DFT results

SCAN predicts that zinc-blende AlAs (space group F-43m) has a hole conductivity effective mass (directional harmonic mean) of 0.260 mₑ.